First-principles data

amorphous InGaZnO₄ generated with a cooling rate of 3 K/ps, O atom (neighbours Ga at 1.83 Å (which has 4 O), Ga at 1.93 Å (5 O), Zn at 2.04 Å (4 O)), undefected host, quenched structure no. 4, broadening width 1 eV, energies corrected to reproduce the experimental peak in ZnO by LAK with a full core hole on r2SCAN geometries (remark: not checked against measurements; a learned potential made the glass) → cross section at the 1st of 4 maxima in the O K-edge NEXAFS spectrum 1.13 Mb, O K-edge XAS peak cross-section (peak 2 of 4) 0.83 Mb, σ_peak (O K-edge XAS, peak 3 of 4) 0.82 Mb, σ_peak (O K-edge, peak 4 of 4) 0.37 Mb